Computed values

Formula	System	Functional	Remark	¹⁷O C_Q [MHz]
amorphous InGaZnO4 of low density (4.75 g/cm³)	O atom (bonded to 1 In and 2 Ga; 2.73 Å from the defect) at an O vacancy (charge +2; the missing O was bonded to 3 In and 1 Ga; nearest metals In at 2.0 Å, Ga at 2.2 Å, In at 2.4 Å, In at 2.8 Å and Zn at 3.5 Å)	LAK on r2SCAN geometries	such values missed their lab check; a learned potential made the glass	3.72